transition-state theory on r2SCAN+rVV10 predicts that the reaction O-[C3H9Si]* + ZnEt2 → O-ZnEt* + [C3H9Si]Et (ZnEt2 = diethylzinc) at a full inhibitor layer of (dimethylamino)trimethylsilane (bound by SiMe3(NMe2) + H* → SiC3H9* + C2H7N; 2.7 per nm²), less one molecule per cell, on a-Al2O3 (7.2 OH/nm²) (cell footprint 1.11 nm², gas pressure set to 10 Pa) (remark: not checked against measurements; one patch of a glass that a learned potential made; the slab has a lower form; with estimated vibrations) has a log10 of the net rate per site in s⁻¹ at 150 °C, ignoring competing reactions of -16.0, a log10 of the net rate per site in s⁻¹ at 250 °C, ignoring competing reactions of -13.0 and a log10 of the net rate per site in s⁻¹ at 350 °C, ignoring competing reactions of -11.1. transition-state theory on rev-vdW-DF2//r2SCAN+rVV10 gives HfCl4 adsorbed on a full inhibitor layer of (dimethylamino)trimethylsilane (bound by SiMe3(NMe2) + H* → SiC3H9* + C2H7N; 3.1 per nm²), less one molecule per cell, on hydroxylated monoclinic HfO2(-111), with 2.3 terminal OH and 2.3 bridging OH per nm² (1.31 nm² cell) (remark: not checked against measurements; the reference layer relaxed to a lower form; with estimated vibrations) an Arrhenius activation energy of molecular desorption at 250 °C of 1.91 eV, a log10 k_des (k_des in s⁻¹) for desorption of the intact molecule at 150 °C of -3.7, a log10 k_des (k_des in s⁻¹) for desorption of the intact molecule at 250 °C of 0.6 and a log10 k_des (k_des in s⁻¹) for desorption of the intact molecule at 350 °C of 3.6. transition-state theory on optB88-vdW//r2SCAN+rVV10 predicts that the reaction O-H* + MoCl5 → O-MoCl4* + HCl at a full inhibitor layer of 3-hexyne (bound by hexyne + H* → C6H11*; 2.7 per nm²), less one molecule per cell, on amorphous WO3 with 4.1 OH/nm² (model of the native oxide on W) (cell footprint 1.46 nm², gas pressure set to 10 Pa) (remark: not checked against measurements; from a constrained structure, not a true saddle; one patch of a glass that a learned potential made; the products lie above the transition state; with estimated vibrations) has a log10 of the net rate per site in s⁻¹ at 250 °C, ignoring competing reactions of -0.1, a log10 of the net rate per site in s⁻¹ at 400 °C, ignoring competing reactions of 0.0 and a log10 of the net rate per site in s⁻¹ at 550 °C, ignoring competing reactions of 0.0. transition-state theory on rev-vdW-DF2//r2SCAN+rVV10 predicts that the reaction HfCp(NMe2)3 → C11H22HfN3* + H* (by C-H scission; HfCp(NMe2)3 = (cyclopentadienyl)tris(dimethylamido)hafnium) at a full inhibitor layer of (dimethylamino)dimethyl(octyl)silane (bound by SiMe2(nOct)(NMe2) → SiC12H28N* + ½ H2; 1.3 per nm²) on clean Cu(111) (cell footprint 1.48 nm², gas pressure set to 10 Pa) (remark: not checked against measurements; a product has no bond to the surface, and might desorb; the inhibitors move aside, over an unknown barrier; with estimated vibrations) has a log10 kr (reverse reaction, kr in s⁻¹) at 250 °C of 10.3. transition-state theory on optB88-vdW//r2SCAN+rVV10 gives tris(methylcyclopentadienyl)yttrium adsorbed on a full inhibitor layer of aniline (bound by aniline → C6H6N* + ½ H2; 2.7 per nm²) on clean W(110) (cell footprint 1.48 nm², gas pressure set to 10 Pa) (remark: not checked against measurements; with estimated vibrations) a log10 of the equilibrium site occupancy (fraction of sites) by the intact molecule at 250 °C, neglecting reactions of -3.4. optB88-vdW//r2SCAN+rVV10 predicts that the reaction MoCl5 → MoCl4* + Cl* at a full inhibitor layer of FC6H4NH2 (bound by FC6H4NH2 → C6H5NF* + ½ H2; 2.6 per nm²) on clean Mo(110) (simulation cell cross-section 1.54 nm²) (remark: not checked against measurements; from a constrained structure, not a true saddle; the inhibitors move aside, over an unknown barrier) has an ETS − E(separated reactants) of -2.25 eV. transition-state theory on r2SCAN+rVV10 predicts that HfCl4 adsorbed on a full inhibitor layer of aniline (bound by aniline → C6H6N* + ½ H2; 4.5 per nm²), less one molecule per cell, on pristine TiN(100) (cell footprint 1.78 nm², gas pressure set to 10 Pa) (remark: not checked against measurements; with estimated vibrations) has a log10 of the equilibrium site occupancy (fraction of sites) by the intact molecule at 250 °C, neglecting reactions of -7.4. rev-vdW-DF2//r2SCAN+rVV10 gives MoO2Cl2 adsorbed on a full inhibitor layer of acetic acid (bound by AcOH → C2H3O2* + ½ H2; 5.2 per nm²), less one molecule per cell, on distorted cubic TaN(100), bare (simulation cell cross-section 1.54 nm²) (remark: not checked against measurements; its electronic state is in doubt; the ideal slab's distortion is peculiar to this cell) a ΔE_ads for the molecularly adsorbed state (negative = stable) of -3.59 eV. optB88-vdW//r2SCAN+rVV10 predicts that the reaction Cl* + Hf(NEtMe)4 → NEtMe* + HfCl(NEtMe)3 (Hf(NEtMe)4 = tetrakis(ethylmethylamido)hafnium) on Si(100)-(2×1):Cl with one Cl per dimer atom (simulation cell cross-section 1.18 nm²) (remark: r2SCAN+rVV10 missed its lab check on barriers; a lower path may exist) has an ETS − E(separated reactants) of 0.26 eV. transition-state theory on ωB97M-V//r2SCAN+rVV10 gives the reaction O-H* + SiH2I2 → O-SiH2I* + HI at a full inhibitor layer of (dimethylamino)trimethylsilane (bound by SiMe3(NMe2) + H* → SiC3H9* + C2H7N; 2.8 per nm²) on a-SiO2 (4.1 OH/nm²) (cell footprint 1.45 nm², gas pressure set to 10 Pa) (remark: not checked against measurements; one patch of a glass that a learned potential made; the slab has a lower form; with estimated vibrations) a log10 of the net rate per site in s⁻¹ at 250 °C, ignoring competing reactions of -10.8, a log10 of the net rate per site in s⁻¹ at 400 °C, ignoring competing reactions of -8.6 and a log10 of the net rate per site in s⁻¹ at 550 °C, ignoring competing reactions of -7.2. transition-state theory on r2SCAN+rVV10 predicts that H2 adsorbed on a full inhibitor layer of bis(dimethylamino)dimethylsilane (bound by SiMe2(NMe2)2 + H* → SiC4H12N* + C2H7N; 2.8 per nm²) on wurtzite-structure (B4) CoO(0001) with 5.7 bridging OH per nm², standing in for the native oxide of cobalt (cell footprint 1.40 nm², gas pressure set to 10 Pa) (remark: this method missed its lab check on layers' densities and losses) has a log10 of the equilibrium site occupancy (fraction of sites) by the intact molecule at 250 °C, neglecting reactions of -6.8. transition-state theory on ωB97M-V//r2SCAN+rVV10 gives H2O adsorbed on a full inhibitor layer of butyltrihydroxysilane (bound by Si(nBu)(OH)3 + NH2* → SiC4H11O3* + NH3; 3.4 per nm²) on a-Si3N4 surface bearing 4.3 NH2 groups and 4.3 NH groups per nm² (simulation cell cross-section 1.16 nm²) (remark: r2SCAN+rVV10 missed its lab check on layers' densities and losses; one patch of a glass that a learned potential made; the slab has a lower form) an Arrhenius activation energy of molecular desorption at 250 °C of 0.37 eV, a log10 k_des (k_des in s⁻¹) for desorption of the intact molecule at 150 °C of 12.1 and a log10 k_des (k_des in s⁻¹) for desorption of the intact molecule at 250 °C of 12.9. transition-state theory on optB88-vdW//r2SCAN+rVV10 predicts that the reaction MoOCl3* + H2 → MoHOCl2* + HCl on disordered RuO2 layer on Ru(0001), with 3.8 OH per nm² (a model of ruthenium's native oxide), carrying the product of O-H* + MoOCl4 → O-MoOCl3* + HCl (cell footprint 1.57 nm², gas pressure set to 10 Pa) (remark: not checked against measurements; its electronic state is in doubt; one patch of a glass that a learned potential made) has an Arrhenius activation energy of the surface reaction starting from the adsorbed state at 250 °C of 1.03 eV, a log k (base 10, k in s⁻¹) for the surface reaction from the adsorbed state at 250 °C of 1.0, a log10 kr (reverse reaction, kr in s⁻¹) at 250 °C of 9.8, an Arrhenius-form activation energy for release of the gaseous product from the surface at 250 °C of 0.18 eV, a decadic logarithm of the rate constant for release of the gaseous product from the surface in s⁻¹ at 250 °C of 11.8 and a log10 of the reactive sticking coefficient at 250 °C of -12.6. transition-state theory on r2SCAN+rVV10 predicts that the reaction Hf(NMe2)4 → C8H23HfN4* + H* (by C-H scission, on the surface's metal atoms; Hf(NMe2)4 = tetrakis(dimethylamido)hafnium) on bare W2N(001) with the tetragonal β-Mo2N structure (cell footprint 1.46 nm², gas pressure set to 10 Pa) (remark: this method missed its lab check on sticking probabilities; its electronic state is in doubt; the slab has a lower form) has a log10 kr (reverse reaction, kr in s⁻¹) at 250 °C of 0.3. transition-state theory on HSE06-D3(BJ)//r2SCAN+rVV10 predicts that TiCl4 adsorbed on a full inhibitor layer of acetylacetone (enol) (bound by Hacac + OH* → C5H7O2* + H2O; 2.0 per nm²) on amorphous TiO2 with 4.1 OH per nm² (1.46 nm² cell, gas at 10 Pa) (remark: not checked against measurements; one patch of a glass that a learned potential made; with estimated vibrations) has a log10 of the equilibrium site occupancy (fraction of sites) by the intact molecule at 250 °C, neglecting reactions of -0.1. optB88-vdW//r2SCAN+rVV10 predicts that the reaction O-H* + Zr(NMe2)4 → O-Zr(NMe2)3* + HNMe2 (Zr(NMe2)4 = tetrakis(dimethylamido)zirconium) at a full inhibitor layer of butanethiol (bound by BuSH + OH* → C4H9S* + H2O; 3.0 per nm²), less one molecule per cell, on m-ZrO2(-111) hydroxylated with 4.5 bridging OH nm⁻² (simulation cell cross-section 1.33 nm²) (remark: not checked against measurements; other bonds change too) has a reaction energy from the separated reactants to the adsorbed products of -1.54 eV and a ΔE, separated reactants → separated products of -0.90 eV. transition-state theory on r2SCAN+rVV10 gives trimethoxy(propyl)silane adsorbed on clean Co(0001) (simulation cell cross-section 1.47 nm²) an Arrhenius activation energy of molecular desorption at 250 °C of 1.42 eV, a log10 of the desorption prefactor of the molecularly adsorbed species in s⁻¹ at 250 °C of 19.9, a log10 k_des (k_des in s⁻¹) for desorption of the intact molecule at 150 °C of 2.9, a log10 k_des (k_des in s⁻¹) for desorption of the intact molecule at 250 °C of 6.2, a log10 k_des (k_des in s⁻¹) for desorption of the intact molecule at 350 °C of 8.4 and a log10 k_des (k_des in s⁻¹) for desorption of the intact molecule at 450 °C of 9.9. r2SCAN+rVV10 gives the reaction [C8H17O3P]H* + Hf(NMe2)4 → [C8H17O3P]Hf(NMe2)3* + HNMe2 (Hf(NMe2)4 = tetrakis(dimethylamido)hafnium) at a full inhibitor layer of octylphosphonic acid (bound by OctPO3H2 → PC8H18O3* + ½ H2; 5.7 per nm²), less one molecule per cell, on clean Ru(0001) (simulation cell cross-section 1.57 nm²) (remark: not checked against measurements; a lower path may exist; from a constrained structure, not a true saddle; the reference layer relaxed to a lower form) an ETS − E(separated reactants) of 4.89 eV and a ΔE‡ (from the adsorbed state) of 5.63 eV.